## trigonal Ce$_{2}$O$_{2}$S (P$\bar{3}$m1)
TM results
density of electronic states g(E) within roughly 0.2 eV on either side of the Fermi level: 1.563 states/eV per atom
spin polarisation in the vicinity of the Fermi level: 93.14 %
largest on-site spin moment: 0.868 μ_B

## (10$\bar{1}$0)-oriented rhombohedral CoPdRh$_{2}$Sc$_{4}$ surface (R$\bar{3}$m), 3.9 Å thick film
DFT-r2SCAN results
density of electronic states g(E) within roughly 0.2 eV on either side of the Fermi level: 0.706 states/eV per atom

## tetragonal GaIn$_{4}$Ti$_{5}$ (P4/mmm)
MS-B86bl results
density of electronic states g(E) within roughly 0.2 eV on either side of the Fermi level: 0.713 states/eV per atom

## (001)-oriented tetragonal NSc$_{2}$ surface (I4$_{1}$/amd), 4.7 Å thick film
DFT-PBEsol results
density of electronic states g(E) within roughly 0.2 eV on either side of the Fermi level: 0.997 states/eV per atom

## Mg3La2Pd2 (C2/m), (100) surface, 4.8 Å film
r2SCAN+SOC results
density of electronic states g(E) within roughly 0.2 eV on either side of the Fermi level: 0.917 states/eV per atom

## monoclinic AuNb$_{4}$ (C2/m)
DFT-r2SCAN results
density of electronic states g(E) within roughly 0.2 eV on either side of the Fermi level: 0.872 states/eV per atom

## cubic IrNiY$_{2}$ (Fm$\bar{3}$m)
DFT-r2SCAN results
density of electronic states g(E) within roughly 0.2 eV on either side of the Fermi level: 0.532 states/eV per atom
average band velocity magnitude at E$_{F}$: 6.192 10⁵ m/s

## (100)-oriented orthorhombic In$_{6}$Mg$_{2}$Sr surface (Immm), 4.4 Å thick film
DFT-PBEsol results
density of electronic states g(E) within roughly 0.2 eV on either side of the Fermi level: 0.398 states/eV per atom

## (010)-oriented orthorhombic AlGa$_{2}$Mg$_{3}$ surface (Ibam), 7.1 Å thick film
DFT-PBEsol results
density of electronic states g(E) within roughly 0.2 eV on either side of the Fermi level: 0.428 states/eV per atom

## (100)-oriented tetragonal InRh$_{4}$Sn$_{6}$ surface (I$\bar{4}$2m), 10.3 Å thick film
DFT-HSE06 results
density of electronic states g(E) within roughly 0.2 eV on either side of the Fermi level: 0.295 states/eV per atom

## (11$\bar{2}$0)-oriented rhombohedral MgPd$_{4}$Sn$_{2}$Sr surface (R$\bar{3}$m), 9.0 Å thick film
DFT-PBEsol results
remark: doubtful
density of electronic states g(E) within roughly 0.2 eV on either side of the Fermi level: 0.461 states/eV per atom

## (100)-oriented tetragonal C$_{2}$N$_{2}$Nb$_{3}$Ti surface (I4/mmm), 6.6 Å thick film
DFT-PBEsol results
density of electronic states g(E) within roughly 0.2 eV on either side of the Fermi level: 0.436 states/eV per atom

## tetragonal BiTi (P4/nmm)
WC results
density of electronic states g(E) within roughly 0.2 eV on either side of the Fermi level: 0.805 states/eV per atom
average band velocity magnitude at E$_{F}$: 4.015 10⁵ m/s

## orthorhombic N$_{5}$Ti$_{2}$Zr$_{3}$ (Immm)
DFT-HSE06 results
density of electronic states g(E) within roughly 0.2 eV on either side of the Fermi level: 0.298 states/eV per atom

## Ti2NbRu3 (P4/mmm)
DFT-HSE06 results
density of electronic states g(E) within roughly 0.2 eV on either side of the Fermi level: 0.322 states/eV per atom

## orthorhombic Al$_{2}$Fe$_{3}$ (Fdd2)
DFT-r2SCAN results
density of electronic states g(E) within roughly 0.2 eV on either side of the Fermi level: 0.523 states/eV per atom
spin polarisation in the vicinity of the Fermi level: -51.79 %
largest on-site spin moment: 2.486 μ_B

## Sc3VRu4 (P4/mmm), (110) surface, 6.6 Å film
DFT-PBEsol results
density of electronic states g(E) within roughly 0.2 eV on either side of the Fermi level: 0.995 states/eV per atom

## (100)-oriented tetragonal AsCu$_{2}$NiS$_{4}$ surface (I$\bar{4}$2m), 10.4 Å thick film
DFT-PBEsol results
density of electronic states g(E) within roughly 0.2 eV on either side of the Fermi level: 0.479 states/eV per atom

## Sc4Pd2AgIn (R-3m), (10-10) surface, 4.1 Å film
DFT-r2SCAN results
density of electronic states g(E) within roughly 0.2 eV on either side of the Fermi level: 1.086 states/eV per atom

## (100)-oriented tetragonal GaInSrZn$_{2}$ surface (I4mm), 4.4 Å thick film
DFT (LDA) results
density of electronic states g(E) within roughly 0.2 eV on either side of the Fermi level: 0.619 states/eV per atom

## (110)-oriented orthorhombic Cu$_{2}$Y$_{3}$ surface (Cmmm), 12.7 Å thick film
mBEEF results
density of electronic states g(E) within roughly 0.2 eV on either side of the Fermi level: 1.014 states/eV per atom

## NiAl2, (100) film, about 13 Å thick ({111} on the underlying cubic axes)
DFT-r2SCAN results
remark: doubtful
density of electronic states g(E) within roughly 0.2 eV on either side of the Fermi level: 0.514 states/eV per atom

## FeCoScGe2 (I-4m2), (100) slab, 3.9 Å film
DFT-r2SCAN results
density of electronic states g(E) within roughly 0.2 eV on either side of the Fermi level: 0.698 states/eV per atom
spin polarisation in the vicinity of the Fermi level: -5.66 %
largest on-site spin moment: 2.713 μ_B

## Sc5Bi4Se (I4/mmm), (001) surface, 14.6 Å film
DFT-HSE06 results
density of electronic states g(E) within roughly 0.2 eV on either side of the Fermi level: 0.203 states/eV per atom